Ru4Cu3Al3 (C2/m) by r²SCAN => calculated VBM–CBM gap 0.0 eV
Ca₃BN₃ (P4/mmm, No. 123), C_N defect (5-fold site), 1 in 12 by GGA-PBE (remark: doubtful) => M_tot per cell 0.333 Bohr magnetons, largest local magnetic moment (spin contribution) 0.057 Bohr magnetons
SiC (P6₃/mmc, No. 194), (101̄0) slab, 7.4 Å film by GGA-PBEsol => calculated VBM–CBM gap 0.0 eV [experiment: bulk SiC (phase not stated): band gap = 3.0 eV (indirect)]
CoNi₃Si₄ (R3, No. 146), Mn_Co defect, 1 in 4 by GGA-PBEsol => average DOS within approximately ±0.4 eV of the Fermi level 0.324 states/eV per atom
L12 Pd₃Au (Pm3̄m, No. 221) by GGA-PBE (remark: doubtful) => average DOS within approximately ±0.4 eV of the Fermi level 1.187 states/eV per atom
NbC (I4/mmm, No. 139), S_C defect, under +1.6% of biaxial strain in the (001) plane, 25% S by GGA-PBE => average DOS within approximately ±0.4 eV of the Fermi level 0.450 states/eV per atom
LaY₂AlO₆ (Cmc2₁, No. 36) by r²SCAN (remark: doubtful) => directionally averaged hole effective mass (harmonic mean) 2.036 m₀
ordered In₀.₅Ga₀.₅ScO₃ (R3, No. 146) by GGA-PBEsol => calculated VBM–CBM gap 3.3 eV
Ca4SnPbO8 (P2/m) by MACE-MPA-0 (machine-learned potential) => E_form -2.5 eV per atom
hexagonal La₂O₃ (P3̄m1, No. 164), V_La× defect, 30-atom cell by GGA-PBE => calculated widest DOS gap near the Fermi level E_F 3.990 eV, calculated E_LUMO − E_HOMO 0.000 eV [experiment: undoped La2O3 (P-3m1): band gap = 6.0 eV (indirect, approximate)]
ordered Ta₀.₅Nb₀.₅As₀.₅P₀.₅ (Imm2, No. 44), (010) slab, 10.2 Å film by r²SCAN => γ_surf 2.6 J m-2
M'-YTaO4 (P2/c), (010) surface, 10.8 Å film by vdW-DF2 => ionization potential (IP) 7.8 eV